First-principles data

formula  space group  case  method  frequency of the lowest Γ-point optical mode (negative values denote imaginary frequencies) [cm^-1]
In₃BP₃As  R3m  -  DFT-r2SCAN  39.50
Rh₂LaSi₂N  I4/mmm  -  DFT-HSE06  107.2
WReSe₂Te₂  P3m1  -  r²SCAN+rVV10  21.50
rock salt cadmium oxide  -  -1.6% uniaxial strain parallel to [001]  DFT-r2SCAN  246.7
HfSiO4  P63mc  -  MACE-MPA-0 (machine-learned potential)  25.02
CuAu-ordered copper indium sulfide  -  (001) in-plane biaxial strain of -0.5%  DFT-r2SCAN  66.25
WRu₂Ni intermetallic  P4/mmm  +2% [001] uniaxial strain, lateral dimensions fixed  MACE-MPA-0 (machine-learned potential)  99.04
Ba6SrCa2Zn3  Cmm2  +3% biaxial strain in the (001) plane  DFT-r2SCAN  29.30